First-principles data

Within HSE06 ΔSCF on r2SCAN+rVV10 geometries, a surface N atom (bonded to 2 Si, and to C and Mg of the adsorbate; 0.5 Å below the adsorbate-free surface's top heavy atom) beside reacted MgCp2 (split into C5H5Mg (on N and Si) and C5H5 (on Si)) on bare β-Si₃N₄ (0001) surface (areal coverage of 0.67 per square nanometer) (remark: its lab check passed, but had no case like this; the surface is metastable, as it has a lower form; other products may be lower) is found to have an EB(N 1s) (adsorbate-free surface E_vac = 0, calibrated to one experimental line) of 403.59 eV and a N 1s CLS relative to the substrate component of 0.94 eV.